Computed values

Formula  Symmetry  Case  Method  Remark  Substitution energy [eV]
HfTa3C3  R3m  tungsten substitutional on tantalum (site 3 of 3), 1 out of 12  r2SCAN+SOC  doubtful: it includes the strain energy of another functional's geometry  0.73